DFT results

Cd₄Te₃Se in P4̄3m by DD-RSH-CAM with spin-orbit coupling → calculated E_g^dir − E_g (DD-RSH-CAM) 0.00 eV
RbAu2Ga in Pmna by r2SCAN → magnetization M 0.00 Bohr magnetons per atom
Cu2ZnS3 in Cc by r2SCAN → magnetization M 0.00 Bohr magnetons per atom
Ce2Ta3Nb3Se6S6 in P-62m, temperature: 300 by Boltzmann equation in r2SCAN (remark: without scattering by spins) → mean κ_lat at T = 300 K obtained by solving the phonon Boltzmann equation with r2SCAN force constants 6.28 W m⁻¹ K⁻¹, smallest principal value of the lattice thermal conductivity tensor at 300 K calculated with the r²SCAN functional 1.93 W m⁻¹ K⁻¹, ratio of the largest to the smallest principal lattice thermal conductivity at 300 K calculated with r2SCAN 4.4
orthorhombic perovskite HfSrO₃ in Pnma by r2SCAN → mean atomic volume 13.7 Å³/atom
ZrDy₁₄CaSe₆S₁₈ in C2, gap: G0W0, wavelength: 589, thickness: 500 by r2SCAN with independent particles and G0W0's gap, at long wavelengths → n(0) (IPA) 2.34, long-wavelength birefringence in the independent-particle approximation 0.074
Mg13GeO12 in R-3m by r2SCAN → smallest principal plasma frequency ħω_p 0.01 eV, ω_p,mid/ω_p,max (principal values) 1, planar-surface α_s 63 %, visible light transmittance of a film 200 nm thick 9 %, Q_LSP (−ε′/ε″) at 555 nm 0.00, reflectance (555 nm) 25 %
TiSb₂O₅ in P2₁/m by HSE06 → static dielectric constant κ 19.4